DFT results

Task: estimate the r2SCAN shifted to the HSE06 gap with spin–orbit coupling result for Rb2K3TlBr6 (space group C2/m).
Answer: refractive index extrapolated to infinite wavelength 1.71, optical dielectric constant 2.92, RI at 589 nm 1.75, zero-frequency electronic birefringence Δn(0) 0.007, Δn at 589 nm 0.008 and V-number 25

Q: What does r2SCAN+U+rVV10 shifted to the HSE06 gap give for MnNa₃Cs₃Cl₈ (space group R-3m)?
A: The refractive index extrapolated to infinite wavelength is 1.61, the optical dielectric constant is 2.60, the RI at 589 nm is 1.63, the zero-frequency electronic birefringence Δn(0) is 0.017, the Δn at 589 nm is 0.019 and the V-number is 46.